## gaseous PtBr4, name: platinum tetrabromide
G0W0@ωB97X-D3(BJ)//ωB97X-D3(BJ) results
remark: not checked against measurements; a ground state's spin is unsure
electron binding energy of occupied level 7, numbered downward from the highest with degenerate levels taken together: 11.1 eV
electron binding energy of occupied level 8, numbered downward from the highest with degenerate levels taken together: 11.4 eV
electron binding energy of occupied level 9, numbered downward from the highest with degenerate levels taken together: 11.9 eV
electron binding energy of occupied level 10, numbered downward from the highest with degenerate levels taken together: 12.0 eV
electron binding energy of occupied level 11, numbered downward from the highest with degenerate levels taken together: 12.3 eV
electron binding energy of occupied level 12, numbered downward from the highest with degenerate levels taken together: 12.3 eV

## gaseous Zr(NCO)(NMe2)3, name: tris(dimethylamido)(isocyanato)zirconium
G0W0@ωB97X-D3(BJ)//ωB97X-D3(BJ) results
remark: not checked against measurements
electron binding energy of occupied level 7, numbered downward from the highest with degenerate levels taken together: 14.7 eV
electron binding energy of occupied level 8, numbered downward from the highest with degenerate levels taken together: 14.8 eV
electron binding energy of occupied level 9, numbered downward from the highest with degenerate levels taken together: 15.1 eV
electron binding energy of occupied level 10, numbered downward from the highest with degenerate levels taken together: 15.2 eV
electron binding energy of occupied level 11, numbered downward from the highest with degenerate levels taken together: 15.6 eV
electron binding energy of occupied level 12, numbered downward from the highest with degenerate levels taken together: 16.1 eV

## gaseous SiMe2(NH2), name: amidodimethylsilicon
G0W0@ωB97X-D3(BJ)//ωB97X-D3(BJ) results
remark: not checked against measurements
electron binding energy of occupied level 7, numbered downward from the highest with degenerate levels taken together: 12.7 eV
electron binding energy of occupied level 8, numbered downward from the highest with degenerate levels taken together: 13.9 eV
electron binding energy of occupied level 9, numbered downward from the highest with degenerate levels taken together: 14.4 eV
electron binding energy of occupied level 10, numbered downward from the highest with degenerate levels taken together: 16.5 eV
electron binding energy of occupied level 11, numbered downward from the highest with degenerate levels taken together: 16.7 eV
electron binding energy of occupied level 12, numbered downward from the highest with degenerate levels taken together: 22.2 eV

## gaseous TaCl2Br3, name: tribromodichlorotantalum
G0W0@ωB97X-D3(BJ)//ωB97X-D3(BJ) results
remark: not checked against measurements
electron binding energy of occupied level 7, numbered downward from the highest with degenerate levels taken together: 13.3 eV
electron binding energy of occupied level 8, numbered downward from the highest with degenerate levels taken together: 13.4 eV
electron binding energy of occupied level 9, numbered downward from the highest with degenerate levels taken together: 13.7 eV
electron binding energy of occupied level 10, numbered downward from the highest with degenerate levels taken together: 14.0 eV
electron binding energy of occupied level 11, numbered downward from the highest with degenerate levels taken together: 14.6 eV
electron binding energy of occupied level 12, numbered downward from the highest with degenerate levels taken together: 24.0 eV

## gaseous Ir(PF3)3, name: tris(trifluorophosphine)iridium
G0W0@ωB97X-D3(BJ)//ωB97X-D3(BJ) results
remark: not checked against measurements
electron binding energy of occupied level 7, numbered downward from the highest with degenerate levels taken together: 11.2 eV
electron binding energy of occupied level 8, numbered downward from the highest with degenerate levels taken together: 13.1 eV
electron binding energy of occupied level 9, numbered downward from the highest with degenerate levels taken together: 14.2 eV
electron binding energy of occupied level 10, numbered downward from the highest with degenerate levels taken together: 14.5 eV
electron binding energy of occupied level 11, numbered downward from the highest with degenerate levels taken together: 15.2 eV
electron binding energy of occupied level 12, numbered downward from the highest with degenerate levels taken together: 16.0 eV

## gaseous Pt(acac)2, name: bis(acetylacetonato)platinum
G0W0@ωB97X-D3(BJ)//ωB97X-D3(BJ) results
remark: not checked against measurements
electron binding energy of occupied level 7, numbered downward from the highest with degenerate levels taken together: 10.0 eV
electron binding energy of occupied level 8, numbered downward from the highest with degenerate levels taken together: 10.8 eV
electron binding energy of occupied level 9, numbered downward from the highest with degenerate levels taken together: 11.2 eV
electron binding energy of occupied level 10, numbered downward from the highest with degenerate levels taken together: 12.3 eV
electron binding energy of occupied level 11, numbered downward from the highest with degenerate levels taken together: 13.0 eV
electron binding energy of occupied level 12, numbered downward from the highest with degenerate levels taken together: 13.2 eV

## gaseous GeMe(OH)3, name: trihydroxy(methyl)germane
G0W0@ωB97X-D3(BJ)//ωB97X-D3(BJ) results
electron binding energy of occupied level 7, numbered downward from the highest with degenerate levels taken together: 17.2 eV
electron binding energy of occupied level 8, numbered downward from the highest with degenerate levels taken together: 19.0 eV

## gaseous Ge(OH)(OiPr), name: hydroxo(isopropoxo)germanium
G0W0@ωB97X-D3(BJ)//ωB97X-D3(BJ) results
electron binding energy of occupied level 7, numbered downward from the highest with degenerate levels taken together: 13.5 eV
electron binding energy of occupied level 8, numbered downward from the highest with degenerate levels taken together: 14.0 eV
electron binding energy of occupied level 9, numbered downward from the highest with degenerate levels taken together: 14.3 eV
electron binding energy of occupied level 10, numbered downward from the highest with degenerate levels taken together: 15.0 eV
electron binding energy of occupied level 11, numbered downward from the highest with degenerate levels taken together: 15.6 eV
electron binding energy of occupied level 12, numbered downward from the highest with degenerate levels taken together: 16.8 eV

## gaseous Ru(C2H4), name: (ethylene)ruthenium
G0W0@ωB97X-D3(BJ)//ωB97X-D3(BJ) results
remark: not checked against measurements
electron binding energy of occupied level 7, numbered downward from the highest with degenerate levels taken together: 8.8 eV
electron binding energy of occupied level 8, numbered downward from the highest with degenerate levels taken together: 10.0 eV
electron binding energy of occupied level 9, numbered downward from the highest with degenerate levels taken together: 10.1 eV
electron binding energy of occupied level 10, numbered downward from the highest with degenerate levels taken together: 12.3 eV
electron binding energy of occupied level 11, numbered downward from the highest with degenerate levels taken together: 14.0 eV
electron binding energy of occupied level 12, numbered downward from the highest with degenerate levels taken together: 15.2 eV

## gaseous AsMe2(OtBu), name: (tert-butoxy)dimethylarsine
G0W0@ωB97X-D3(BJ)//ωB97X-D3(BJ) results
electron binding energy of occupied level 7, numbered downward from the highest with degenerate levels taken together: 13.1 eV
electron binding energy of occupied level 8, numbered downward from the highest with degenerate levels taken together: 13.9 eV
electron binding energy of occupied level 9, numbered downward from the highest with degenerate levels taken together: 14.3 eV
electron binding energy of occupied level 10, numbered downward from the highest with degenerate levels taken together: 14.6 eV
electron binding energy of occupied level 11, numbered downward from the highest with degenerate levels taken together: 15.3 eV
electron binding energy of occupied level 12, numbered downward from the highest with degenerate levels taken together: 15.7 eV

## gaseous SiMe3(iBu), name: isobutyltrimethylsilane
G0W0@ωB97X-D3(BJ)//ωB97X-D3(BJ) results
electron binding energy of occupied level 7, numbered downward from the highest with degenerate levels taken together: 13.7 eV
electron binding energy of occupied level 8, numbered downward from the highest with degenerate levels taken together: 14.1 eV
electron binding energy of occupied level 9, numbered downward from the highest with degenerate levels taken together: 14.5 eV
electron binding energy of occupied level 10, numbered downward from the highest with degenerate levels taken together: 15.1 eV
electron binding energy of occupied level 11, numbered downward from the highest with degenerate levels taken together: 15.4 eV
electron binding energy of occupied level 12, numbered downward from the highest with degenerate levels taken together: 16.0 eV

## gaseous Cu(acac)(C2H4), name: (acetylacetonato)(ethylene)copper
G0W0@ωB97X-D3(BJ)//ωB97X-D3(BJ) results
remark: not checked against measurements
electron binding energy of occupied level 7, numbered downward from the highest with degenerate levels taken together: 10.5 eV
electron binding energy of occupied level 8, numbered downward from the highest with degenerate levels taken together: 11.9 eV
electron binding energy of occupied level 9, numbered downward from the highest with degenerate levels taken together: 12.1 eV
electron binding energy of occupied level 10, numbered downward from the highest with degenerate levels taken together: 12.8 eV
electron binding energy of occupied level 11, numbered downward from the highest with degenerate levels taken together: 13.5 eV
electron binding energy of occupied level 12, numbered downward from the highest with degenerate levels taken together: 14.1 eV

## gaseous Ru(tBu-dad), name: (1,4-di-tert-butyl-1,4-diazabutadiene)ruthenium
G0W0@ωB97X-D3(BJ)//ωB97X-D3(BJ) results
remark: not checked against measurements; a ground state's spin is unsure
electron binding energy of occupied level 7, numbered downward from the highest with degenerate levels taken together: 7.8 eV
electron binding energy of occupied level 8, numbered downward from the highest with degenerate levels taken together: 8.5 eV
electron binding energy of occupied level 9, numbered downward from the highest with degenerate levels taken together: 9.9 eV
electron binding energy of occupied level 10, numbered downward from the highest with degenerate levels taken together: 10.5 eV
electron binding energy of occupied level 11, numbered downward from the highest with degenerate levels taken together: 10.7 eV
electron binding energy of occupied level 12, numbered downward from the highest with degenerate levels taken together: 10.9 eV

## gaseous Sn(SiH3), name: (silyl)tin
G0W0@ωB97X-D3(BJ)//ωB97X-D3(BJ) results
remark: not checked against measurements
electron binding energy of occupied level 7, numbered downward from the highest with degenerate levels taken together: 17.6 eV

## gaseous Y(iPr-fmd), name: (N,N'-diisopropylformamidinato)yttrium
G0W0@ωB97X-D3(BJ)//ωB97X-D3(BJ) results
remark: not checked against measurements
electron binding energy of occupied level 7, numbered downward from the highest with degenerate levels taken together: 12.6 eV
electron binding energy of occupied level 8, numbered downward from the highest with degenerate levels taken together: 13.1 eV
electron binding energy of occupied level 9, numbered downward from the highest with degenerate levels taken together: 13.5 eV
electron binding energy of occupied level 10, numbered downward from the highest with degenerate levels taken together: 13.8 eV
electron binding energy of occupied level 11, numbered downward from the highest with degenerate levels taken together: 13.9 eV
electron binding energy of occupied level 12, numbered downward from the highest with degenerate levels taken together: 14.6 eV

## gaseous V(SiMe3)Cl3, name: trichloro(trimethylsilyl)vanadium
G0W0@ωB97X-D3(BJ)//ωB97X-D3(BJ) results
remark: not checked against measurements
electron binding energy of occupied level 7, numbered downward from the highest with degenerate levels taken together: 12.2 eV
electron binding energy of occupied level 8, numbered downward from the highest with degenerate levels taken together: 12.3 eV
electron binding energy of occupied level 9, numbered downward from the highest with degenerate levels taken together: 12.9 eV
electron binding energy of occupied level 10, numbered downward from the highest with degenerate levels taken together: 13.6 eV
electron binding energy of occupied level 11, numbered downward from the highest with degenerate levels taken together: 13.7 eV
electron binding energy of occupied level 12, numbered downward from the highest with degenerate levels taken together: 14.0 eV

## gaseous Ru(OH)4, name: tetrahydroxoruthenium
G0W0@ωB97X-D3(BJ)//ωB97X-D3(BJ) results
remark: not checked against measurements
electron binding energy of occupied level 7, numbered downward from the highest with degenerate levels taken together: 14.5 eV
electron binding energy of occupied level 8, numbered downward from the highest with degenerate levels taken together: 15.8 eV
electron binding energy of occupied level 9, numbered downward from the highest with degenerate levels taken together: 17.2 eV
electron binding energy of occupied level 10, numbered downward from the highest with degenerate levels taken together: 17.6 eV
electron binding energy of occupied level 11, numbered downward from the highest with degenerate levels taken together: 29.8 eV
electron binding energy of occupied level 12, numbered downward from the highest with degenerate levels taken together: 30.8 eV

## gaseous LaHCl2, name: dichlorohydridolanthanum
G0W0@ωB97X-D3(BJ)//ωB97X-D3(BJ) results
remark: not checked against measurements
electron binding energy of occupied level 7, numbered downward from the highest with degenerate levels taken together: 23.5 eV
electron binding energy of occupied level 8, numbered downward from the highest with degenerate levels taken together: 27.1 eV
electron binding energy of occupied level 9, numbered downward from the highest with degenerate levels taken together: 27.4 eV

## gaseous SiCl2(NMe2)2, name: dichlorobis(dimethylamino)silane
G0W0@ωB97X-D3(BJ)//ωB97X-D3(BJ) results
electron binding energy of occupied level 7, numbered downward from the highest with degenerate levels taken together: 13.6 eV
electron binding energy of occupied level 8, numbered downward from the highest with degenerate levels taken together: 14.1 eV
electron binding energy of occupied level 9, numbered downward from the highest with degenerate levels taken together: 15.1 eV
electron binding energy of occupied level 10, numbered downward from the highest with degenerate levels taken together: 15.3 eV
electron binding energy of occupied level 11, numbered downward from the highest with degenerate levels taken together: 15.8 eV
electron binding energy of occupied level 12, numbered downward from the highest with degenerate levels taken together: 16.1 eV

## gaseous TaMe2, name: dimethyltantalum
G0W0@ωB97X-D3(BJ)//ωB97X-D3(BJ) results
remark: not checked against measurements
electron binding energy of occupied level 7, numbered downward from the highest with degenerate levels taken together: 14.3 eV
electron binding energy of occupied level 8, numbered downward from the highest with degenerate levels taken together: 21.8 eV

## gaseous AlBrI, name: bromoiodoaluminium
G0W0@ωB97X-D3(BJ)//ωB97X-D3(BJ) results
remark: not checked against measurements
electron binding energy of occupied level 7, numbered downward from the highest with degenerate levels taken together: 12.1 eV
electron binding energy of occupied level 8, numbered downward from the highest with degenerate levels taken together: 13.8 eV
electron binding energy of occupied level 9, numbered downward from the highest with degenerate levels taken together: 14.3 eV
electron binding energy of occupied level 10, numbered downward from the highest with degenerate levels taken together: 21.3 eV
electron binding energy of occupied level 11, numbered downward from the highest with degenerate levels taken together: 24.1 eV

## gaseous Ru(CO)2(PH3), name: dicarbonyl(phosphine)ruthenium
G0W0@ωB97X-D3(BJ)//ωB97X-D3(BJ) results
remark: not checked against measurements
electron binding energy of occupied level 7, numbered downward from the highest with degenerate levels taken together: 14.5 eV
electron binding energy of occupied level 8, numbered downward from the highest with degenerate levels taken together: 14.6 eV
electron binding energy of occupied level 9, numbered downward from the highest with degenerate levels taken together: 14.6 eV
electron binding energy of occupied level 10, numbered downward from the highest with degenerate levels taken together: 15.0 eV
electron binding energy of occupied level 11, numbered downward from the highest with degenerate levels taken together: 15.2 eV
electron binding energy of occupied level 12, numbered downward from the highest with degenerate levels taken together: 15.5 eV

## gaseous TaCl3(NH2), name: amidotrichlorotantalum
G0W0@ωB97X-D3(BJ)//ωB97X-D3(BJ) results
remark: not checked against measurements
electron binding energy of occupied level 7, numbered downward from the highest with degenerate levels taken together: 13.2 eV
electron binding energy of occupied level 8, numbered downward from the highest with degenerate levels taken together: 13.4 eV
electron binding energy of occupied level 9, numbered downward from the highest with degenerate levels taken together: 13.8 eV
electron binding energy of occupied level 10, numbered downward from the highest with degenerate levels taken together: 14.8 eV
electron binding energy of occupied level 11, numbered downward from the highest with degenerate levels taken together: 17.3 eV
electron binding energy of occupied level 12, numbered downward from the highest with degenerate levels taken together: 24.7 eV

## gaseous Ir(acac)(CO)2, name: (acetylacetonato)dicarbonyliridium
G0W0@ωB97X-D3(BJ)//ωB97X-D3(BJ) results
remark: not checked against measurements
electron binding energy of occupied level 7, numbered downward from the highest with degenerate levels taken together: 12.0 eV
electron binding energy of occupied level 8, numbered downward from the highest with degenerate levels taken together: 13.0 eV
electron binding energy of occupied level 9, numbered downward from the highest with degenerate levels taken together: 13.6 eV
electron binding energy of occupied level 10, numbered downward from the highest with degenerate levels taken together: 14.0 eV
electron binding energy of occupied level 11, numbered downward from the highest with degenerate levels taken together: 14.1 eV
electron binding energy of occupied level 12, numbered downward from the highest with degenerate levels taken together: 14.7 eV